Calculated properties

gallium-doped wurtzite Al0.75Sc0.25N (16.7% of cation sites), (0001) layer biaxially strained by +1%, one Al28Sc12Ga8N48 quasirandom cell, no configurational averaging by PBEsol (remark: the same calculation in HSE06 missed its lab check) → computed bandgap (counting any defect levels) 3.25 eV
HfO2 (polar orthorhombic, No. 29) doped with Sc on 3.12% of cation sites and F on 1.56% of anion sites, zero stress, single Hf31ScO63F SQS, lowest-energy unconstrained switching path found, 32 f.u. reversed by HSE06 on r²SCAN+rVV10 geometries → computed bandgap (at the transition state) 6.13 eV
zincblende GaN with 16.7% Yb cation substitution, fully relaxed, single Ga40Yb8N48 SQS by HSE06 on r²SCAN+rVV10 geometries (remark: this method missed its lab check; 4f levels left out) → computed bandgap (counting any defect levels) 3.16 eV
Ba-doped SrTiO3 perovskite (1 Ba replacing Sr per 4 f.u.), (001) film clamped to the lattice of SrRuO3, space group Pm by r²SCAN+rVV10 (remark: not checked against measurements; for one orientation of the dopants) → computed bandgap 2.29 eV
tetragonal (P42/nmc) Hf0.5Zr0.5O2 with Ti on 12.5% of the cation sites, clamped to the polar phase's (001) plane at +2% biaxial strain, in its own lowest orientation, one quasi-random Hf14Zr14Ti4O64 cell by HSE06 on r²SCAN+rVV10 geometries (remark: not checked against measurements; the tetragonal cell is distorted, and is tetragonal only on average) → computed bandgap (counting any defect levels) 5.05 eV
wurtzite AlN with Lu on 33.3% of the cation sites, (0001) film at +2% biaxial strain, one quasi-random Al32Lu16N48 cell by HSE06 on r²SCAN+rVV10 geometries (remark: this method missed its lab check) → computed bandgap (counting any defect levels) 4.07 eV
polar orthorhombic (Pca21) Hf0.5Zr0.5O2 with Si on 6.25% of the cation sites and uncompensated vacancies on 3.12% of the O sites, stress-free, one quasi-random Hf15Zr15Si2O62 cell, uniform polarization reversal with oxygen crossing the cation planes, through Pbcm by HSE06 on r²SCAN+rVV10 geometries (remark: the polar phase is strongly distorted) → computed bandgap (at the transition state) 1.72 eV
3-layer stack of GaSe in AbbA CaaC AbbA stacking, bottom-up stacking notation, uppercase anions by rev-vdW-DF2 (remark: not checked against measurements) → computed bandgap 1.15 eV
a bilayer of α-In2Se3 (fourfold side down) on α-In2Se3 (fourfold side up) in AcBbA BcCaB stacking, at +1% biaxial strain, sites lettered from the bottom, anions in capitals by HSE06 on r²SCAN+rVV10 geometries (remark: not checked against measurements; a layer's own planes slip at some shifts, so it may keep its form only by symmetry) → computed bandgap 1.24 eV
tetragonal (P42/nmc) Hf0.5Zr0.5O2 with Y on 6.25% of the cation sites and compensating vacancies on 1.56% of the O sites, clamped to the polar phase's (111) plane at -1% biaxial strain, in its own lowest orientation, one quasi-random Hf15Zr15Y2O63 cell by r²SCAN+rVV10 (remark: not checked against measurements; the tetragonal cell is distorted, and is tetragonal only on average) → computed bandgap (counting any defect levels) 4.65 eV
Sc-doped wurtzite GaN with Sc on 25% of cation sites, confined to alternate (0001) planes, fully relaxed Ga36Sc12N48 supercell by HSE06 on r²SCAN+rVV10 geometries (remark: this method missed its lab check) → computed bandgap (counting any defect levels) 3.52 eV
rock-salt MgO supercell with 1 of its 16 Mg atoms replaced by Be, (001)-oriented film under 0% biaxial strain, space group R3m by PBEsol (remark: not checked against measurements) → computed bandgap 4.53 eV
180° domain wall lying on (10-10) in R3c LiTaO3, the X wall by r²SCAN+rVV10 (remark: not checked against measurements) → computed bandgap (of a single domain, on the supercell's k-mesh) 4.38 eV, computed bandgap (with the walls, on the supercell's k-mesh) 4.00 eV, VBM position relative to the single-domain VBM 0.04 eV, conduction band edge energy referenced to the single-domain conduction band edge -0.35 eV
Hf0.5Zr0.5O2 + 18.8 at.% Bi (cation basis), orthorhombic Pbca, antipolar, with 4.69% of O sites empty to balance the dopant charge, fully relaxed, single Hf13Zr13Bi6O61 SQS by r²SCAN (remark: not checked against measurements) → computed bandgap (counting any defect levels) 2.68 eV
zincblende ZnO with 16.7% Cd cation substitution, fully relaxed, single Zn40Cd8O48 SQS by HSE06 on r²SCAN+rVV10 geometries (remark: this method missed its lab check) → computed bandgap (counting any defect levels) 2.05 eV
Pca21-phase Hf0.5Zr0.5O2 doped with 6.25% La and 6.25% Ga (cation-site basis) and containing 3.12% compensating O vacancies (O-site basis), zero stress, single Hf14Zr14La2Ga2O62 SQS, lowest-energy unconstrained switching path found, 32 f.u. reversed by HSE06 on r²SCAN+rVV10 geometries → computed bandgap (at the transition state) 5.14 eV
perovskite-type SrTiO3 co-doped on the Ti sublattice with 1 Y and 1 Ta per 8 formula units, stress-free P1 structure, lowest-energy arrangement identified by HSE06 on r²SCAN+rVV10 geometries (remark: not checked against measurements) → computed bandgap 3.64 eV
Hf0.5Zr0.5O2 in the tetragonal P42/nmc structure with Zn replacing 6.25% of the cations, charge-balanced by vacancies on 3.12% of the O sites, fully relaxed, single Hf15Zr15Zn2O62 SQS by HSE06 on r²SCAN+rVV10 geometries (remark: not checked against measurements) → computed bandgap (counting any defect levels) 5.66 eV
polar Pca2₁ orthorhombic HfO2, (001) orientation, -3% biaxial strain, uniform P reversal, +P → tetragonal → -P by HSE06 on r²SCAN+rVV10 geometries → computed bandgap (at the transition state) 6.24 eV
Ca-doped SrTiO3 perovskite (4 Ca replacing Sr per 8 f.u.), one quasi-random cell, (001) film at +2% biaxial strain, space group Pm by DD-PBE0 on r²SCAN+rVV10 geometries (remark: not checked against measurements; for one orientation of the dopants) → computed bandgap 3.90 eV
lanthanum-doped Al0.67Sc0.33N, hexagonal BN-like polymorph with planarity enforced, 16.7% cation-site doping, lattice-matched in plane to wurtzite (0001), biaxially strained by +3%, one SQS supercell (Al24Sc16La8N48) by r²SCAN (remark: the same calculation in HSE06 missed its lab check) → computed bandgap (counting any defect levels) 1.44 eV
VBr2 [C2/m] by rev-vdW-DF2 (remark: open d shells are described poorly without a U; on a k-mesh that can miss the band edges) → computed bandgap 1.10 eV
wurtzite AlN with Li on 16.7% of the cation sites and Ta on 16.7% of the cation sites, stress-free, one quasi-random Al32Li8Ta8N48 cell by r²SCAN (remark: the same calculation in HSE06 missed its lab check) → computed bandgap (counting any defect levels) 0.98 eV
antipolar orthorhombic (Pbca) ZrO2 with La on 6.25% of the cation sites and compensating vacancies on 1.56% of the O sites, with the dopants filling adjacent cation planes in turn, normal to the polar phase's c axis, stress-free, Zr30La2O63 cell by r²SCAN+rVV10 (remark: not checked against measurements) → computed bandgap (counting any defect levels) 3.75 eV